Simulation summary

L12 Pd3V, under biaxial strain of +1% in the (001) plane
functional: r2SCAN
mass per unit volume: 10.47 g cm⁻³
avg. NN distance rNN: 2.738 angstrom
smallest first-neighbour distance of vanadium: 2.738 angstrom
d_max from V to its first coordination shell: 2.769 angstrom

Cu7Nb in #225, under biaxial strain of +0.8% in the (001) plane
functional: PBEsol
average in-plane stress (σxx + σyy)/2 (tensile > 0): 1.068 GPa

WTa6Si in #200
functional: SevenNet-0 (machine-learned potential)
longitudinal sound velocity vl (polycrystalline): 4.322 km s⁻¹
vt (polycrystal): 1.924 km s⁻¹
Debye temperature (elastic): 249.5 K

MoLaSbO6 in #149
functional: PBEsol
mass per unit volume: 5.832 g cm⁻³
avg. NN distance rNN: 2.026 angstrom
a: 5.459 angstrom
c-axis length: 4.993 angstrom
mean Mo-site bond distance (CN = 6): 1.948 angstrom

Pt7V in #225, at 8 gigapascals
functional: optPBE-vdW
mean atomic volume: 15.1 Å³ per atom

Pb2ZrO2Se2 in I4/mmm, +3% uniaxial strain along [110]
functional: HSE06
computed electronic band gap: 1.77 eV

Al4NP2As in Pm
functional: PET-OMAD-S (machine-learned potential)
lowest optical phonon frequency at Γ (imaginary shown as negative): 76.23 1/cm

Al10RhCuNi8 in #139, under biaxial strain of +3% in the (001) plane
functional: BEEF-vdW
density of states within about 0.4 eV of the Fermi energy: 0.420 states/eV per atom

PtRu5CoTa5 in #44, sheared by +2.25% between the [010] and [001] axes
functional: PBEsol
density of states within about 0.4 eV of the Fermi energy: 0.775 states/eV per atom
energy difference ΔE with respect to the unstrained lattice: 2.350 meV per atom
tangential stress: 2.340 GPa

TiNi4Zn2Ge in P4/mmm
functional: PBEsol
lowest optical phonon frequency at Γ (imaginary shown as negative): 69.60 1/cm

Ga2Cu2SSe3 in #1
functional: PET-OMat-S+D3(BJ) (machine-learned potential)
Voigt–Reuss–Hill shear modulus: 29.04 GPa
E_VRH: 76.76 GPa
polycrystalline Poisson's ratio ν (Hill average): 0.321
longitudinal sound velocity vl (polycrystalline): 4.546 km s⁻¹
vt (polycrystal): 2.332 km s⁻¹
Debye temperature (elastic): 282.7 K

SnPbLa2O6 in #146
functional: SevenNet-0 (machine-learned potential)
mean atomic volume: 16.9 Å³ per atom

Al4InRh5 in #123
functional: LDA
density of states within about 0.2 eV of the Fermi energy: 0.268 states/eV per atom

Ti2MnRh2CuGa2 in P-4m2
functional: r2SCAN
formation energy per atom: -0.60 eV atom⁻¹

ReMoTiS6 in #8, ε_[100] = +1.2%, uniaxial
functional: rev-vdW-DF2
density of states within about 0.2 eV of the Fermi energy: 0.210 states/eV per atom
energy difference ΔE with respect to the unstrained lattice: 0.214 meV per atom
uniaxial stress (+ tensile, − compressive): 0.427 GPa

Fe2AuPdNi4 in P4/mmm
functional: PBEsol
elastic modulus C44: 128.3 GPa
polycrystalline Poisson's ratio ν (Hill average): 0.310
longitudinal sound velocity vl (polycrystalline): 5.429 km s⁻¹
vt (polycrystal): 2.848 km s⁻¹
Debye temperature (elastic): 413.1 K

chalcopyrite lithium indium diselenide in #122
functional: PBEsol
computed electronic band gap: 1.59 eV
expt.: LiInSe2 (Pna21): band gap = 2.86 eV

NbMnRuGa in F-43m, -4.5% biaxial strain in the (001) plane
functional: r2SCAN+rVV10
mean atomic volume: 14.6 Å³ per atom

C7H10O5 in P21, at 3 GPa
functional: rVV10
lowest optical phonon frequency at Γ (imaginary shown as negative): 63.18 1/cm

AuTcF6 in #148
functional: PBEsol
remark: doubtful: two programs disagree under PBEsol
mean atomic volume: 14.5 Å³ per atom

Ni3SrB in #74
functional: HSE06
lowest optical phonon frequency at Γ (imaginary shown as negative): 112.9 1/cm

Cu2YO4 in #88
functional: SevenNet-0 (machine-learned potential)
mean atomic volume: 11.2 Å³ per atom

ScPdGa in Pnma
functional: HSE06
computed electronic band gap: 0.00 eV

Mn2WGe in #123, under biaxial strain of +0.75% in the (001) plane
functional: SCAN
mean atomic volume: 12.4 Å³ per atom